Calculated properties

Formula	Symmetry	Theory	Result
C7H6BrN3O	P-1	r2SCAN+rVV10	effective hole mass along a direction 22° from the a axis 1.5 mₑ; effective mass of holes in a direction inclined at 15° to [1−10] 2.1 mₑ; m<sub>h</sub> at 15° to the (001) plane normal 7.2 mₑ
Na<sub>2</sub>KAsO<sub>4</sub>	I-42m	DFT (r2SCAN)	hole effective mass in the ab plane 8.7 mₑ; hole mass parallel to the c-axis 6.6 mₑ
ScCe<sub>3</sub>K<sub>4</sub>S<sub>8</sub>	R-3m	r2SCAN+rVV10	hole effective mass in the ab plane 44 mₑ
C<sub>4</sub>H<sub>6</sub>N<sub>2</sub>O<sub>4</sub>	P-1	r2SCAN+rVV10	effective mass of holes in a direction inclined at 19° to [11−1] 2.8 mₑ; effective mass of holes in a direction inclined at 18° to [1−1−1] 4.1 mₑ
PuAc<sub>3</sub>Rb<sub>3</sub>S<sub>8</sub>	R-3m	r2SCAN+rVV10	hole effective mass in the ab plane 1.1 mₑ; hole mass parallel to the c-axis 11 mₑ
NpTaO4	P2/c	DFT (r2SCAN)	effective mass of holes in a direction inclined at 20° to [10−1] 7.2 mₑ; effective mass of holes in a direction inclined at 18° to [101] 10 mₑ
V<sub>3</sub>RhO<sub>9</sub>	C2/c	DFT (r2SCAN)	effective mass of holes at 6° to the bc-plane normal 1.4 mₑ; hole effective mass along [010] 5.2 mₑ; hole effective mass at 6 degrees from the crystallographic c direction 16 mₑ
TcLiRbBr<sub>6</sub>	P-31c	r2SCAN+rVV10	hole effective mass in the ab plane 24 mₑ; hole mass parallel to the c-axis 38 mₑ
Rb7O2BrCl2	Imm2	r2SCAN+rVV10	effective mass of holes in the a direction 3.2 mₑ; hole mass parallel to the c-axis 3.6 mₑ
InLi<sub>2</sub>NaBr<sub>6</sub>	R3	r2SCAN+rVV10	hole effective mass in the ab plane 4.2 mₑ; hole mass parallel to the c-axis 3.9 mₑ
VHfAt<sub>6</sub>	P-31m	r2SCAN+rVV10	hole effective mass in the ab plane 9.2 mₑ; hole mass parallel to the c-axis 10 mₑ
GaBaF<sub>5</sub>	C2/c	DFT (r2SCAN)	hole effective mass at 8 degrees from the crystallographic c direction 9.5 mₑ; effective mass of holes at 8° to the bc-plane normal 34 mₑ
C<sub>4</sub>H<sub>4</sub>Li<sub>2</sub>O<sub>6</sub>	C222<sub>1</sub>	r2SCAN+rVV10	hole mass parallel to the c-axis 7.6 mₑ; effective mass of holes in the a direction 13 mₑ; hole effective mass along [010] 36 mₑ
perovskite CrPrO<sub>3</sub>	-	r2SCAN+U	effective mass of holes in the a direction 3.9 mₑ; hole effective mass along [010] 4.2 mₑ; hole mass parallel to the c-axis 4.8 mₑ
NaGeP	R3m	r2SCAN+rVV10	hole effective mass in the ab plane 3.9 mₑ; hole mass parallel to the c-axis 0.16 mₑ
GaMg<sub>2</sub>AgTe<sub>4</sub>	I-42m	r2SCAN+rVV10	hole effective mass in the ab plane 0.83 mₑ; hole mass parallel to the c-axis 0.72 mₑ
MgAg<sub>2</sub>P<sub>2</sub>S<sub>6</sub>	C2/c	r2SCAN+rVV10	effective mass of holes at 4° to the bc-plane normal 0.84 mₑ; hole effective mass along [010] 1.3 mₑ; hole effective mass at 4 degrees from the crystallographic c direction 4.8 mₑ
PbRbIO<sub>6</sub>	P6<sub>3</sub>22	DFT (r2SCAN)	hole effective mass in the ab plane 7.7 mₑ; hole mass parallel to the c-axis 8.8 mₑ
C<sub>9</sub>H<sub>3</sub>N<sub>3</sub>	P2<sub>1</sub>	r2SCAN+rVV10	effective hole mass along a direction 2° from the a axis 3.4 mₑ; hole effective mass along [010] 4.5 mₑ; m<sub>h</sub> at 2° to the (001) plane normal 9.6 mₑ
LaBaAs<sub>2</sub>Se<sub>6</sub>	P2<sub>1</sub>/c	r2SCAN+rVV10	effective hole mass along a direction 16° from the a axis 0.84 mₑ; m<sub>h</sub> at 16° to the (001) plane normal 1.7 mₑ; hole effective mass along [010] 2.0 mₑ
C<sub>11</sub>H<sub>12</sub>ClNO<sub>3</sub>	P-1	r2SCAN+rVV10	effective mass of holes in a direction inclined at 13° to [01−1] 1.9 mₑ; effective mass of holes in a direction inclined at 13° to [110] 5.6 mₑ
IrAsBr<sub>2</sub>	P3m1	r2SCAN+rVV10	hole effective mass in the ab plane 1.5 mₑ; hole mass parallel to the c-axis 2.1 mₑ
GeTe<sub>2</sub>	I-42d	r2SCAN+rVV10	hole effective mass in the ab plane 0.58 mₑ; hole mass parallel to the c-axis 0.32 mₑ
Cs3Ce2AgSe6	#12	r2SCAN+rVV10	m<sub>h</sub>* along [10−1] 0.92 mₑ; hole effective mass along [010] 9.1 mₑ; effective mass of holes in a direction inclined at 9° to [101] 15 mₑ
ordered Sr<sub>0.5</sub>Ca<sub>0.5</sub>MnO<sub>3</sub>	Pmc2<sub>1</sub>	r2SCAN+U	hole effective mass along [010] 2.7 mₑ; hole mass parallel to the c-axis 2.9 mₑ; effective mass of holes in the a direction 3.1 mₑ
BiSrRbCl<sub>6</sub>	P-31c	r2SCAN+rVV10	hole effective mass in the ab plane 24 mₑ; hole mass parallel to the c-axis 30 mₑ
ordered Rb<sub>0.5</sub>K<sub>1.5</sub>AuSb	Pm	r2SCAN+rVV10	effective mass of holes in a direction inclined at 13° to [101] 1.6 mₑ; hole effective mass along [010] 1.6 mₑ; effective mass of holes in a direction inclined at 16° to [10−1] 3.3 mₑ
ZnTlAsO<sub>4</sub>	P2<sub>1</sub>	DFT (r2SCAN)	hole effective mass along [010] 1.7 mₑ; hole effective mass at 8 degrees from the crystallographic c direction 12 mₑ; effective mass of holes at 8° to the bc-plane normal 29 mₑ
Cd<sub>4</sub>KSbP<sub>2</sub>	R-3m	r2SCAN+rVV10	hole effective mass in the ab plane 0.30 mₑ; hole mass parallel to the c-axis 10 mₑ
BaMg<sub>3</sub>P<sub>4</sub>O<sub>14</sub>	P2<sub>1</sub>/c	DFT (r2SCAN)	effective mass of holes in a direction inclined at 16° to [101] 4.3 mₑ; effective mass of holes in a direction inclined at 2° to [10−1] 12 mₑ; hole effective mass along [010] 17 mₑ
KErS2	R-3m	r2SCAN+rVV10	hole effective mass in the ab plane 0.60 mₑ; hole mass parallel to the c-axis 3.8 mₑ
Ag2CuVTe4	#111	r2SCAN+rVV10	hole effective mass in the ab plane 0.40 mₑ; hole mass parallel to the c-axis 3.3 mₑ